Calculated properties

Compound; Space group; Method; Result
tetragonal Ta3W5; P4/mmm; DFT-r2SCAN; product of resistivity and electron mean free path along the least favourable axis 15.0 ×10⁻¹⁶ Ω m²
cubic CaYAuSn; F-43m; DFT-r2SCAN; "reflectivity at 450 nm 52 %; reflectivity at 550 nm 51 %; reflectivity at 633 nm 50 %; reflectivity at 650 nm 48 %"
tetragonal Pt5Ag; P4/mmm; DFT-r2SCAN; "unscreened plasma frequency 6.00 eV; √⟨v_F²⟩ 3.97 ×10⁵ m/s; product of electrical resistivity ρ and carrier mean free path λ 6.75 ×10⁻¹⁶ Ω m²; smallest principal plasma frequency 4.43 eV; highest plasma frequency ωp in any direction 6.65 eV; resistivity–mean free path product along the best axis 5.47 ×10⁻¹⁶ Ω m²"
Li2TiV2O6; P-1; r2SCAN+U shifted to the HSE06 gap; "computed onset energy in excess of the band gap Eg 0.15 eV; direct optical absorption onset E_onset at 10 μm⁻¹ 2.91 eV; direct optical absorption coefficient α at λ = 589 nm 0.00 per μm; limiting efficiency of a 0.5-micrometre-thick solar cell based on the direct absorption spectrum 8.7 %"